Simulation summary

At the HSE06 level, iron carbide (Fe2C) (I4/mcm) (remark: doubtful) shows a formation energy of 0.5 eV per atom. Experiment gives Fe2C (phase not stated) a formation enthalpy of 20.6 kJ/mol, or 0.0712 eV/atom (298 K). At the r²SCAN+D3(BJ) level, HBr phase III (Cmc21) shows a calculated smallest direct gap of 5.266 eV. According to BEEF-vdW, ZrOsGa (P-62m) has a volume of 17 Å³ per atom. At the r²SCAN+SOC level, V2Rh3Ir3 intermetallic (P-6m2) shows a formation energy of -0.5 eV per atom. At the rev-vdW-DF2 level, magnesium beryllium selenide (MgBeSe2) (Cm) (remark: doubtful: it includes the strain energy of another functional's geometry) shows a formation energy of -1.0 eV per atom. According to SCAN+rVV10, ordered InSb0.25As0.75 (Pm-3m) has a volume of 24 Å³ per atom. At the r2SCAN level, potassium sodium niobium oxide (K2NaNbO8) (I-42m) shows a calculated band gap of 3.3 eV. At the PBEsol level, cesium oxide (CsO) (Cmce) shows a calculated band gap of 1.9 eV.